Simulation summary

1. AgScTe2 [#164]: r²SCAN+rVV10 formation enthalpy -0.9 eV/atom
2. neodymium dititanate (Nd2Ti2O7) [#14]: DFT-r2SCAN formation enthalpy -3.6 eV/atom